{"formula": "hexagonal Nd3WO6(BO3)", "sg": "P63", "case": "600 K", "xc": "DFT (r2SCAN)", "wavenumber below which vibrational modes carry 50% of the heat current [cm-1]": 47, "wavenumber below which vibrational modes carry 90% of the heat current [cm-1]": 174}
{"formula": "BaAl4O7", "sg": "Pmn21", "case": "at 300 K", "xc": "DFT (r2SCAN)", "wavenumber below which vibrational modes carry 50% of the heat current [cm-1]": 241, "wavenumber below which vibrational modes carry 90% of the heat current [cm-1]": 501}
{"formula": "trigonal Sc4In2O9", "sg": "P-3c1", "case": "300 K", "xc": "DFT (r2SCAN)", "wavenumber below which vibrational modes carry 50% of the heat current [cm-1]": 72, "wavenumber below which vibrational modes carry 90% of the heat current [cm-1]": 149}
{"formula": "tetragonal ordered Mg0.2Cd0.8S", "sg": "I-4", "case": "300 K", "xc": "r2SCAN+rVV10", "wavenumber below which vibrational modes carry 50% of the heat current [cm-1]": 29, "wavenumber below which vibrational modes carry 90% of the heat current [cm-1]": 48}
{"formula": "SrUP2S8", "sg": "P42/mbc", "case": "at 600 K", "xc": "r2SCAN+rVV10", "wavenumber below which vibrational modes carry 50% of the heat current [cm-1]": 30, "wavenumber below which vibrational modes carry 90% of the heat current [cm-1]": 62}
{"formula": "Cd2Zn2Te3Se", "sg": "C2", "case": "at 300 K", "xc": "r2SCAN+rVV10", "wavenumber below which vibrational modes carry 50% of the heat current [cm-1]": 27, "wavenumber below which vibrational modes carry 90% of the heat current [cm-1]": 74}
{"formula": "monoclinic AgAuSe", "sg": "P21", "case": "300 K", "xc": "r2SCAN+rVV10", "wavenumber below which vibrational modes carry 50% of the heat current [cm-1]": 25, "wavenumber below which vibrational modes carry 90% of the heat current [cm-1]": 141}
{"formula": "rhombohedral ScNbNi2Sn2", "sg": "R3m", "case": "300 K", "xc": "DFT (r2SCAN)", "wavenumber below which vibrational modes carry 50% of the heat current [cm-1]": 70, "wavenumber below which vibrational modes carry 90% of the heat current [cm-1]": 134}
{"formula": "trigonal Te", "case": "300 K", "xc": "r2SCAN+rVV10", "wavenumber below which vibrational modes carry 50% of the heat current [cm-1]": 28, "wavenumber below which vibrational modes carry 90% of the heat current [cm-1]": 56}
{"formula": "Cd2Sn2Sb3P", "sg": "C2", "case": "at 600 K", "xc": "r2SCAN+rVV10", "wavenumber below which vibrational modes carry 50% of the heat current [cm-1]": 22, "wavenumber below which vibrational modes carry 90% of the heat current [cm-1]": 71}
{"formula": "rhombohedral MgFe2PdO6", "sg": "R3", "case": "300 K", "xc": "r2SCAN+U", "wavenumber below which vibrational modes carry 50% of the heat current [cm-1]": 80, "wavenumber below which vibrational modes carry 90% of the heat current [cm-1]": 165}
{"formula": "triclinic SrMg2(AsO4)2", "sg": "P-1", "case": "300 K", "xc": "DFT (r2SCAN)", "wavenumber below which vibrational modes carry 50% of the heat current [cm-1]": 58, "wavenumber below which vibrational modes carry 90% of the heat current [cm-1]": 154}
{"formula": "rhombohedral LaZnPO", "sg": "R-3m", "case": "300 K", "xc": "DFT (r2SCAN)", "wavenumber below which vibrational modes carry 50% of the heat current [cm-1]": 52, "wavenumber below which vibrational modes carry 90% of the heat current [cm-1]": 115}
{"formula": "Sr2ScSbO6", "sg": "P21/c", "case": "at 300 K", "xc": "DFT (r2SCAN)", "wavenumber below which vibrational modes carry 50% of the heat current [cm-1]": 68, "wavenumber below which vibrational modes carry 90% of the heat current [cm-1]": 322}
{"formula": "tetragonal MgInRhO4", "sg": "P4122", "case": "600 K", "xc": "DFT (r2SCAN)", "wavenumber below which vibrational modes carry 50% of the heat current [cm-1]": 61, "wavenumber below which vibrational modes carry 90% of the heat current [cm-1]": 133}
{"formula": "orthorhombic BaBe2Si2O7", "sg": "Pmn21", "case": "300 K", "xc": "DFT (r2SCAN)", "wavenumber below which vibrational modes carry 50% of the heat current [cm-1]": 69, "wavenumber below which vibrational modes carry 90% of the heat current [cm-1]": 462}
{"formula": "monoclinic InIrSe3", "sg": "C2/m", "case": "300 K", "xc": "DFT (r2SCAN)", "wavenumber below which vibrational modes carry 50% of the heat current [cm-1]": 33, "wavenumber below which vibrational modes carry 90% of the heat current [cm-1]": 81}
{"formula": "Na2PdH4", "sg": "I4/mmm", "case": "at 300 K", "xc": "DFT (r2SCAN)", "wavenumber below which vibrational modes carry 50% of the heat current [cm-1]": 65, "wavenumber below which vibrational modes carry 90% of the heat current [cm-1]": 148}
{"formula": "trigonal CaPtGeO6", "sg": "P-31c", "case": "300 K", "xc": "DFT (r2SCAN)", "wavenumber below which vibrational modes carry 50% of the heat current [cm-1]": 80, "wavenumber below which vibrational modes carry 90% of the heat current [cm-1]": 145}
{"formula": "CsAuTe", "sg": "Pmma", "case": "at 300 K", "xc": "r2SCAN+rVV10", "wavenumber below which vibrational modes carry 50% of the heat current [cm-1]": 22, "wavenumber below which vibrational modes carry 90% of the heat current [cm-1]": 126}
{"formula": "YTeF", "sg": "P4/nmm", "case": "at 300 K", "xc": "r2SCAN+rVV10", "wavenumber below which vibrational modes carry 50% of the heat current [cm-1]": 66, "wavenumber below which vibrational modes carry 90% of the heat current [cm-1]": 151}
{"formula": "monoclinic SrInF5", "sg": "C2/c", "case": "300 K", "xc": "DFT (r2SCAN)", "wavenumber below which vibrational modes carry 50% of the heat current [cm-1]": 58, "wavenumber below which vibrational modes carry 90% of the heat current [cm-1]": 212}
{"formula": "tetragonal Ti2Pd2GaBi", "sg": "I-42d", "case": "600 K", "xc": "DFT (r2SCAN)", "wavenumber below which vibrational modes carry 50% of the heat current [cm-1]": 40, "wavenumber below which vibrational modes carry 90% of the heat current [cm-1]": 75}
{"formula": "skutterudite CoAs3", "case": "600 K", "xc": "DFT (r2SCAN)", "wavenumber below which vibrational modes carry 50% of the heat current [cm-1]": 71, "wavenumber below which vibrational modes carry 90% of the heat current [cm-1]": 176}